Within r2SCAN, molybdenum diphosphide (Cmc21, No. 36) (+2.25% shear, axes [001] and [010]) is found to have a mean NN distance of 2.267 Å, a shortest Mo–neighbor distance in the first coordination shell of 2.475 Å and a first-shell Mo bond distance (max.) of 2.532 Å.

Within r2SCAN+D3(BJ), SSb (P-3m1, No. 164) (+2.25% shear, axes [11-20] and [0001]) is found to have a mean NN distance of 2.728 Å, a shortest Sb–neighbor distance in the first coordination shell of 2.663 Å and a first-shell Sb bond distance (max.) of 2.902 Å.

Sr2MnZnO2Se2 (Cm) (on the lattice of Sr2MnZnO2S2) was studied in r2SCAN, where its mean NN distance equals 2.151 Å and its mean distance d_avg of the 3 nearest atoms from the Se site equals 2.469 Å.

Ni5Ta (P-62m, No. 189) (cell parameters taken from VNi5) was studied in r2SCAN, where its mean NN distance equals 2.429 Å and its mean distance d_avg of the 12 nearest atoms from the Ta site equals 2.502 Å.

Within r2SCAN, CaLa3 (P-6m2, No. 187) (cell parameters taken from CaY3) is found to have a mean NN distance of 3.622 Å and a mean distance d_avg of the 12 nearest atoms from the La site of 3.672 Å.

Mg2SSe (I-42d, No. 122) (biaxially strained by -3% in the (001) plane, cell otherwise fixed) was studied in r2SCAN, where its mean NN distance equals 2.434 Å, its shortest Mg–neighbor distance in the first coordination shell equals 2.408 Å and its first-shell Mg bond distance (max.) equals 2.512 Å.

Within r2SCAN, NbPtTa (Fmmm, No. 69) (cell parameters taken from TaNbCo) is found to have a mean NN distance of 2.550 Å and a mean distance d_avg of the 10 nearest atoms from the Pt site of 2.600 Å.

Within r2SCAN, D022 InPd3 (uniaxial strain ∥ [110]: +2.25%, transverse dimensions constant) is found to have a mean NN distance of 2.808 Å, a shortest In–neighbor distance in the first coordination shell of 2.808 Å and a first-shell In bond distance (max.) of 2.981 Å.

AlGeP (P3m1, No. 156) (cell parameters taken from AlSiP) was studied in r2SCAN, where its mean NN distance equals 2.347 Å and its mean distance d_avg of the 4 nearest atoms from the Ge site equals 2.389 Å.

aluminium monotelluride (Fm-3m, No. 225) (uniaxial strain ∥ [001]: +1.5%, transverse dimensions constant) was studied in r2SCAN, where its mean NN distance equals 2.920 Å, its shortest Al–neighbor distance in the first coordination shell equals 2.920 Å and its first-shell Al bond distance (max.) equals 2.964 Å.

Within r2SCAN, Pt2MgGa (P4/mmm) (on the lattice of Pt2AgGa) is found to have a mean NN distance of 2.708 Å and a mean distance d_avg of the 12 nearest atoms from the Mg site of 2.863 Å.

La2MgY (Fm-3m, No. 225) (cell parameters taken from CaMgLa2) was studied in r2SCAN, where its mean NN distance equals 3.571 Å and its mean distance d_avg of the 8 nearest atoms from the Y site equals 3.571 Å.

Within r2SCAN, cobalt monoboride (Cmcm, No. 63) (+3.38% shear, axes [010] and [100]) is found to have a mean NN distance of 1.941 Å, a shortest B–neighbor distance in the first coordination shell of 1.834 Å and a first-shell B bond distance (max.) of 2.133 Å.

Within r2SCAN, As3B7N4 (I-4m2, No. 119) (cell parameters taken from B7N4P3) is found to have a mean NN distance of 1.729 Å and a mean distance d_avg of the 4 nearest atoms from the As site of 1.900 Å.

MgZnPb2As4 (I-4) (+2.4% uniaxial strain along [100], other dimensions held) was studied in r2SCAN, where its mean NN distance equals 2.574 Å, its shortest Mg–neighbor distance in the first coordination shell equals 2.632 Å and its first-shell Mg bond distance (max.) equals 2.634 Å.

AsCaMoO6 (P312, No. 149) (cell parameters taken from BaMoAsO6) was studied in r2SCAN, where its mean NN distance equals 1.984 Å and its mean distance d_avg of the 6 nearest atoms from the Ca site equals 2.658 Å.

Within PBEsol, ScGaAlN3 (Imm2) (+1.5% uniaxial strain along [010], other dimensions held) is found to have a mean NN distance of 2.070 Å, a shortest N–neighbor distance in the first coordination shell of 2.032 Å and a first-shell N bond distance (max.) of 2.206 Å.

Within r2SCAN, lanthanum orthotantalate (C2/m, No. 12) (cell parameters taken from LuTaO4) is found to have a mean NN distance of 1.942 Å and a mean distance d_avg of the 6 nearest atoms from the La site of 2.324 Å.

Au4Ba2GaIn2Zn (C222, No. 21) (biaxially strained by +2% in the (001) plane, cell otherwise fixed) was studied in r2SCAN, where its mean NN distance equals 2.928 Å, its shortest Ga–neighbor distance in the first coordination shell equals 2.758 Å and its first-shell Ga bond distance (max.) equals 2.758 Å.

Within r2SCAN, BaPt2Zn2 (I4/mmm, No. 139) (+2.25% shear, axes [100] and [001]) is found to have a mean NN distance of 2.728 Å, a shortest Pt–neighbor distance in the first coordination shell of 2.573 Å and a first-shell Pt bond distance (max.) of 2.720 Å.

Cd2Se4TeZn3 (Imm2, No. 44) (cell parameters taken from Mg2Zn3Se4Te) was studied in r2SCAN, where its mean NN distance equals 2.516 Å and its mean distance d_avg of the 4 nearest atoms from the Cd site equals 2.650 Å.

gallium orthoniobate (I-4m2, No. 119) (cell parameters taken from AlNbO4) was studied in r2SCAN, where its mean NN distance equals 1.939 Å and its mean distance d_avg of the 6 nearest atoms from the Ga site equals 1.959 Å.

Within r2SCAN, Ag4GaGePt2 (P-6m2, No. 187) (cell parameters taken from Mg4Pt2GaGe) is found to have a mean NN distance of 2.673 Å and a mean distance d_avg of the 11 nearest atoms from the Ag site of 2.889 Å.

Within PBEsol, Ge2STe (Cm, No. 8) (biaxially strained by +1.5% in the (100) plane, cell otherwise fixed) is found to have a mean NN distance of 2.599 Å, a shortest Ge–neighbor distance in the first coordination shell of 2.492 Å and a first-shell Ge bond distance (max.) of 3.173 Å.

SrB2SiS6 (P1) (on the lattice of BaB2SiS6) was studied in r2SCAN, where its mean NN distance equals 2.085 Å and its mean distance d_avg of the 21 nearest atoms from the Sr site equals 3.666 Å.

D019 Ir3Mo (biaxially strained by +1.5% in the (0001) plane, cell otherwise fixed) was studied in r2SCAN, where its mean NN distance equals 2.722 Å, its shortest Ir–neighbor distance in the first coordination shell equals 2.721 Å and its first-shell Ir bond distance (max.) equals 2.797 Å.

N2NbV (Imm2, No. 44) (uniaxial strain ∥ [001]: +2.4%, transverse dimensions constant) was studied in PBEsol, where its mean NN distance equals 2.127 Å, its shortest Nb–neighbor distance in the first coordination shell equals 2.144 Å and its first-shell Nb bond distance (max.) equals 2.166 Å.

Ag2MgS4Sn (P-42m, No. 111) (biaxially strained by -3% in the (001) plane, cell otherwise fixed) was studied in HSE06, where its mean NN distance equals 2.421 Å, its shortest S–neighbor distance in the first coordination shell equals 2.387 Å and its first-shell S bond distance (max.) equals 2.514 Å.

Within r2SCAN, Al2InN3 (P-3m1, No. 164) (uniaxial strain ∥ [1-100]: +3%, transverse dimensions constant) is found to have a mean NN distance of 2.103 Å, a shortest N–neighbor distance in the first coordination shell of 2.063 Å and a first-shell N bond distance (max.) of 2.288 Å.

Within HSE06, Ag4CsKRb2S4 (C2/m, No. 12) (biaxially strained by +2% in the (100) plane, cell otherwise fixed) is found to have a mean NN distance of 2.902 Å, a shortest S–neighbor distance in the first coordination shell of 2.567 Å and a first-shell S bond distance (max.) of 2.621 Å.

ZnIn2SnN4 (I-4) (+2.25% shear strain between [100] and [001]) was studied in r2SCAN, where its mean NN distance equals 2.083 Å, its shortest Zn–neighbor distance in the first coordination shell equals 2.050 Å and its first-shell Zn bond distance (max.) equals 2.066 Å.

BaPbLu4O8 (Amm2) (+3% biaxial strain in the (001) plane, other dimensions held) was studied in r2SCAN, where its mean NN distance equals 2.282 Å, its shortest Pb–neighbor distance in the first coordination shell equals 2.383 Å and its first-shell Pb bond distance (max.) equals 2.383 Å.